Calculated properties

With PET-MAD-S 1.6 (machine-learned potential), we obtain for Ba₂RuN₂ (I4/mmm) a formation energy of -0.57 eV/atom.

With PBEsol, we obtain for Mo₂NbIr (P4₂/mmc) a formation energy of -0.20 eV/atom.

Calculations on Pt7Te (Fm-3m) with PBEsol yield a formation energy of 0.05 eV/atom.

With r2SCAN+SOC, we obtain for LaScAl₂ (P4/mmm) a formation energy of -0.44 eV/atom.

Calculations on TaNb6VSe4 (I4mm) with HSE06+D3(BJ) yield a formation energy of -0.64 eV/atom.

Calculations on SrCa₂Al (P4/mmm) with PBEsol yield a formation energy of -0.07 eV/atom.

Calculations on HgIn₂Te₃Se (Cm) with mBEEF yield a formation energy of -0.41 eV/atom.

With r²SCAN, we obtain for Ca₂Os₂Si₂C (C2/m) a formation energy of -0.59 eV/atom.